First-principles data

CaNi$_{2}$O$_{4}$ (No. 13) by r²SCAN+U → RMS atomic displacement (Ca, a axis, 298 K) 0.088 angstrom, root-mean-square displacement of calcium atoms along b at 298 K 0.084 angstrom, Ca c-axis RMS displacement at 298 K 0.075 angstrom, RMS atomic displacement (Ni, a axis, 298 K) 0.061 angstrom, root-mean-square displacement of nickel atoms along b at 298 K 0.055 angstrom, Ni c-axis RMS displacement at 298 K 0.067 angstrom
ilmenite MgSnO$_{3}$, electrons by HSE06 + SOC → thermoelectric power at 900 K and a carrier density of 1e+18 cm⁻³ -490 uV/K, thermoelectric power at 900 K and a carrier density of 1e+19 cm⁻³ -295 uV/K, thermoelectric power at 900 K and a carrier density of 1e+20 cm⁻³ -123 uV/K
InSbS$_{3}$ (No. 62) by r²SCAN + SOC → intrinsic thermopower at 900 K with a scattering rate proportional to the density of states -919 uV/K
Cu2GaAlS4 (I-42m) by r²SCAN + SOC → Seebeck tensor component S$_{aa}$ at 900 K without doping -491 uV/K, Seebeck tensor component S$_{cc}$ at 900 K without doping -445 uV/K
Hf$_{4}$AlC$_{3}$ (No. 194) by r2SCAN meta-GGA → per-axis rms displacement of Hf atoms from equilibrium at 298 K 0.050 angstrom, per-axis rms displacement of Al atoms from equilibrium at 298 K 0.105 angstrom, per-axis rms displacement of C atoms from equilibrium at 298 K 0.060 angstrom
CaFe$_{2}$Ti$_{2}$(PO$_{4}$)$_{6}$ (No. 146) by r²SCAN+U → mean onsite force constant of the calcium atoms 86 N/m, mean onsite force constant of the iron atoms 282 N/m, mean onsite force constant of the titanium atoms 369 N/m, mean onsite force constant of the phosphorus atoms 913 N/m, mean onsite force constant of the oxygen atoms 332 N/m
Cs2Cu3IrF12 (R-3m) by r2SCAN meta-GGA → hull distance 0.0 meV atom⁻¹, E$_{coh}$ 3.85 eV/atom, mass per unit volume 5.02 g cm⁻³, formation energy per atom including spin-orbit coupling -2.154 eV/atom
Zn4Si2O7(OH)2·H2O (Imm2), electrons by r²SCAN + SOC → thermoelectric power at 900 K and a carrier density of 1e+18 cm⁻³ -527 uV/K, thermoelectric power at 900 K and a carrier density of 1e+19 cm⁻³ -331 uV/K, thermoelectric power at 900 K and a carrier density of 1e+20 cm⁻³ -150 uV/K